We ran transition-state theory on r2SCAN+rVV10 on the reaction [C5H8N2]H* + RuO4 → [C5H8N2]ORuO2(OH)* at a full inhibitor layer of 1,3-dimethylimidazol-2-ylidene (bound by IMe + H* → C5H9N2*; 0.7 per nm²) on a-SiO₂ (4.1 OH/nm²) (1.45 nm² cell, gas at 10 Pa) (remark: not checked against measurements; one patch of a glass that a learned potential made; the slab has a lower form; with estimated vibrations) and found that its Arrhenius activation energy Ea with the adsorbed state as initial state, T = 250 °C is 1.05 eV, its log10 of the prefactor of the reaction from the adsorbed state in s⁻¹ at 250 °C is 11.6, its log10[k(250 °C)/s⁻¹] for the adsorbed precursor state reacting is 1.5, its log10 of the reverse rate constant in s⁻¹ at 250 °C is -10.1 and its log10 of the reactive sticking coefficient at 250 °C is -8.4.